Simulation summary

Crystal	Symmetry	System	Theory	Remark	Result
gas-phase dissociation ZrCp(NH2) → ZrCp + NH2	-	-	B2GP-PLYP-D3(BJ)//ωB97X-D3(BJ)	not checked against measurements; a ground state's spin is unsure	bond strength (BDE, 0 K) 4.53 eV
non-crystalline Al2O3 with 7.2 surface OH groups per square nanometer	-	Mo(CO)6 adsorbed on a full inhibitor layer of methanesulfonic acid (bound by MeSO3H + OH* → CH3SO3* + H2O; 3.6 per nm²), slab cell with a surface area of 1.11 nm²	transition-state theory on optB88-vdW//r2SCAN+rVV10	not checked against measurements; one patch of a glass that a learned potential made; the slab has a lower form; with estimated vibrations	Arrhenius activation energy for molecular desorption (250 °C) 0.54 eV; log10(k_des/s⁻¹) for molecular desorption at 150 °C 9.9; log10(k_des/s⁻¹) for molecular desorption at 250 °C 11.2; log10(k_des/s⁻¹) for molecular desorption at 350 °C 12.0
bare (110) face of molybdenum	-	Mo(CO)6 adsorbed on a full inhibitor layer of hexanethiol (bound by HexSH → C6H13* + S* + ½ H2; 2.6 per nm²), lateral cell area 1.54 nm², under 10 Pa of gas	transition-state theory on optB88-vdW//r2SCAN+rVV10	not checked against measurements; with estimated vibrations	log10 of the equilibrium fractional coverage of the molecular (non-dissociated) precursor state at 250 °C, ignoring its reactions -5.4
α-quartz SiO2	P3221	F on O's site next to Sn on Si's site, charge 0, spin 1/2, about C1 symmetry, nucleus: O with 1 Si at 1.59 Å and 1 Sn at 1.97 Å, 1.97 Å from the atom with the most spin	r2SCAN on HSE06 geometries	in a test radical the isotropic part was over 25% off the all-electron value	a_iso(¹⁷O) -50.9 MHz; anisotropic part b of the ¹⁷O hyperfine interaction (A∥ = a_iso + 2b) -17.0 MHz
vacancy-compensated Al-doped Pca2₁ Hf0.5Zr0.5O2, Al on 12.5% of cation sites and vacancies on 3.12% of O sites	-	(001) film with ε_xx = ε_yy = 0% in the film plane, one quasirandom Hf14Zr14Al4O62 supercell, monodomain, index 1 for the long axis, index 3 for the polarization direction relative to fluorite	DFT-PBEsol	not checked against measurements; the polar phase is strongly distorted; a more distorted form of the stress-free polar phase is lower; linear only in small strains	stiffness coefficient C11 302 GPa; stiffness coefficient C22 338 GPa; stiffness coefficient C33 308 GPa; stiffness coefficient C23 89 GPa; stiffness coefficient C13 104 GPa; stiffness coefficient C12 128 GPa
zinc-blende SiC	-	substitutional Mo impurity at the C site (Mo_{C}), at the chemical-potential limit giving the lowest formation energy, Δμ(Mo) = -0.31 eV, Δμ(C) = -0.04 eV (elemental references)	r2SCAN with HSE06 band edges	not converged with the cell's size; not checked against measurements	defect formation energy at the valence band maximum (q = +2) 5.34 eV; defect formation energy at the valence band maximum (q = +1) 6.68 eV; defect formation energy at the valence band maximum (q = 0) 8.59 eV; defect formation energy at the valence band maximum (q = -1) 11.31 eV; energy of defect formation with the Fermi level at the gap centre 7.57 eV
non-polar orthorhombic (Pbcn) HfO2 with uncompensated vacancies on 1.56% of the O sites	-	Hf32O63 cell at its equilibrium lattice parameters	DFT-PBEsol	not checked against measurements	ΔE relative to the polar Pca2_1 phase 80.5 meV per formula unit
amorphous In-Ga-Zn-O (In:Ga:Zn = 10:1:1)	-	O atom (bonded to 4 In; 3.34 Å from the defect) at an O vacancy holding two H (charge 0; as two H on metals; the missing O was bonded to 4 In; nearest metals In at 2.1 Å, In at 2.2 Å, In at 2.3 Å, In at 2.3 Å and In at 3.4 Å)	DFT (r2SCAN)	such values missed their lab check; a learned potential made the glass	¹⁷O quadrupole coupling constant (C_Q) -2.48 MHz; asymmetry parameter η of the electric field gradient tensor 0.68
antiperovskite PbSc3B	-	r²SCAN geometry	PBEsol + Boltzmann transport with a constant mean free path	the same calculation in r2SCAN missed its lab check; the mean Hall coefficient's sign depends on the scattering that is assumed	low-field Hall coefficient R_0 at T = 295 K 3.65 ×10⁻¹⁰ m³/C
SiH3N(C(CH3)(NCH3))(CH3)* → SiH2N(C(CH3)(NCH3))(CH3)* + H* on the Ru(0001) surface	-	-	harmonic transition-state theory on optB88-vdW//rev-vdW-DF2	the same calculation in rev-vdW-DF2 missed its lab check on barriers; it probably has a faster way to split; no saddle, as the path falls straight to the products; a reactant or product has no intact minimum	common logarithm of the rate constant of the back reaction in s⁻¹ per site, at 300 °C and unit coverages 6.0
adatom of S on free-standing puckered monolayer SnS	-	-	hybrid DFT (HSE06)	-	equilibrium charge state at midgap 0.00 e; q_max (stable charge states) 2 e; stable charge state, min. -2 e
CCCCC(a) → CCCC(a) + C(a) on the iridium (211) surface	-	-	r2SCAN+rVV10//rev-vdW-DF2	the same calculation in rev-vdW-DF2 missed its lab check	transition-state energy relative to the adsorbed reactant 1.38 eV
Si0.5Ge0.5(100)-(2×1) with its dimer atoms each bearing one H	-	etch step (*Ge)2(*SiH)GeH + H2O(g) + H2O(g) → (*Ge)2(*SiH)Ge(OH) + H2(g) + H2O(g) (H2O replacing H, with a second H2O as the proton's relay), A = 1.22 nm² per surface cell	RPBE//r2SCAN+rVV10	not checked against measurements; one random arrangement of the alloy	E_coads of both molecules before reaction (negative if bound) 0.13 eV; ΔE (separated reactants → separated products) 0.11 eV; reaction energy to the adsorbed products, referenced to the separated reactants, excluding desorption 0.08 eV; combined desorption energy of the two gas-phase products 0.02 eV
the gas-phase reaction SiCl3(CH2CH2CH3) + cyclo[OSiH2OSiH2OSiH2] → SiCl2(CH2CH2CH3)(OSiH2OSiH2OSiH2Cl)	-	second reactant: a molecular model of a siloxane ring of three Si; surface modeled: silica	r2SCAN-D4//ωB97X-D3(BJ)	not checked against measurements	H(products) − H(reactants) at 298 K -44.5 kJ mol⁻¹
low-density a-InGaZnO4 (ρ = 4.75 g/cm³)	-	O atom (bonded to 1 In, 1 Ga and 1 Zn; 2.90 Å from the defect) at an O vacancy (charge 0; the missing O was bonded to 1 In and 2 Ga; nearest metals Ga at 1.5 Å, In at 1.9 Å, Ga at 2.7 Å, Zn at 3.2 Å and Zn at 3.3 Å)	DFT (r2SCAN)	not checked against measurements; a learned potential made the glass; with the core hole its sign may differ	initial-state O 1s core-level binding energy shift relative to the O average in the defect-free film 0.40 eV; initial-state oxygen 1s core-electron binding energy minus that of the same atom without the defect 0.19 eV
interstitial hydrogen in amorphous indium gallium zinc oxide (In:Ga:Zn = 1:4:1)	-	N = 174 atoms, sample 6	r2SCAN + transition-state theory	a learned potential made the glass; the activation energy is too high, to judge by measurements	log10 of the defect diffusivity in cm²/s, charge +1, 100 °C -20.5; log10 of the defect diffusivity in cm²/s, charge +1, 200 °C -16.3; log10 of the defect diffusivity in cm²/s, charge +1, 300 °C -13.6; log10 of the defect diffusivity in cm²/s, charge +1, 400 °C -11.7
the gas-phase dissociative ionization e⁻ + MoO2Cl(NH2) → MoO2(NH2)⁺ + Cl + 2 e⁻	-	-	PBE0-D3(BJ)//ωB97X-D3(BJ)	not checked against measurements	minimum energy thermochemically required for the reaction at 0 K 12.81 eV
gas-phase dissociative electron attachment e⁻ + TiCl2(NMe2)2 → TiCl(NMe2)2⁻ + Cl	-	-	B2GP-PLYP-D3(BJ)//ωB97X-D3(BJ)	not checked against measurements; a ground state's spin is unsure	minimum energy thermochemically required for the reaction at 0 K 4.31 eV
gaseous Hf(CH2tBu)Cl3	-	-	PBE0-D3(BJ)	-	Hf-C bond distance, center to ligand 2.167 Å; Hf-Cl bond distance, center to ligand 2.318 Å; IAO atomic charge at the Hf center 1.28 e; net Bader charge on the Hf center 2.37 e
amorphous In-Ga-Zn-O (In:Ga:Zn = 3:1:1)	-	O atom (bonded to 4 In at 2.06 to 2.20 Å), sample 4, generated by quenching, no defect introduced	r2SCAN with semicore states	such values missed their lab check; a learned potential made the glass	¹⁷O quadrupole coupling constant (C_Q) 1.28 MHz
free pair of neutral argon and tungsten atoms	-	lowest potential curve found, separated-atom asymptote set to zero	scalar-relativistic MP2	not checked against measurements	E_int at R = 0.9 Å 220.3 eV
TiOF2(OH)2²⁻ (aq)	-	square pyramidal, singlet	ωB97M-V/SMD//B3LYP-D4 with 12 explicit outer waters	-	total outer-water charge (IAO) -0.65 e
non-crystalline Ta2O5 with 4.7 surface OH groups per square nanometer	-	reaction [C2H3O2]* + MoCl5 → Cl* + [C2H3O2]MoCl4* at a full inhibitor layer of acetic acid (bound by AcOH + OH* → C2H3O2* + H2O; 3.9 per nm²), lateral cell area 1.27 nm², under 10 Pa of gas	transition-state theory on HSE06-D3(BJ)//r2SCAN+rVV10	not checked against measurements; from a constrained structure, not a true saddle; in the adsorbed product the ligand only bridges to the surface; one patch of a glass that a learned potential made; other bonds change too; the product can fall back, so it assumes a further step that takes 1 s; the slab has a lower form; with estimated vibrations	log10 of the net turnover frequency in s⁻¹ at 250 °C, neglecting competing reactions 1.0; log10 of the net turnover frequency in s⁻¹ at 400 °C, neglecting competing reactions -1.6; log10 of the net turnover frequency in s⁻¹ at 550 °C, neglecting competing reactions -3.7
clean Si(001)-(2×1) apart from the reaction site	-	reaction AsH2* → AsH* + H* (decomposition of an adsorbed fragment; the group's H moves to a surface Si atom that is bonded to its site, and its As atom bonds to a surface Si atom that is bonded to its site) at neighbouring atoms of two dimers in one row (Si-AsH2 and Si-H), lateral cell area of 2.36 nm²	transition-state theory on HSE06-D3(BJ)//r2SCAN+rVV10	r2SCAN+rVV10 missed its lab check on barriers; a state with two lone dangling bonds may have a lower, spin-polarized form; the reference surface isn't in its lowest form	log10 of the rate coefficient for crossing the barrier, in s⁻¹, at 400 °C 8.9; log10 of the rate coefficient for crossing the barrier, in s⁻¹, at 600 °C 9.7; log10 of the rate coefficient for crossing the barrier, in s⁻¹, at 800 °C 10.2; log10 of the rate coefficient for crossing the barrier, in s⁻¹, at 1000 °C 10.5